{"formula": "Co substituting for Si at the coincidence interface of B20 CoSi(001) with TiN(001)", "case": "most stable site, one antisite atom per 0.77 nm², matched at 4:9 surface cells, rotated by 0°, TiN strained by -2.4% and -2.4%", "xc": "DFT-r2SCAN", "remark": "an idealized interface, with no sites tried inside the TiN; the host has moments that may be an artifact; the interface was relaxed in a higher electronic state", "Voronoi volume of the Co antisite atom [Å³]": 12.1}